{"compound": "tetragonal K2CdSnS4", "space_group": "I-4", "method": "PBEsol", "lowest ω_opt(Γ) (< 0 if imaginary) [cm-1]": 53.93}